Crystal	Space group	Case	Method	Remark	N 1s binding energy shift relative to defect-free bulk in the initial-state approximation (single atom 1.5 Å from the defect centre) [eV]	Mean initial-state N 1s binding energy shift of 2 atoms at 2.1 Å from the defect centre, relative to the pristine crystal [eV]	N 1s binding energy shift relative to defect-free bulk in the initial-state approximation (single atom 3.2 Å from the defect centre) [eV]	N 1s binding energy shift relative to defect-free bulk in the initial-state approximation (single atom 3.6 Å from the defect centre) [eV]
wurtzite GaN	P63mc	As on N's site next to B on Ga's site, charge +2	r2SCAN meta-GGA	such values missed their lab check	2.15	1.15	0.47	0.52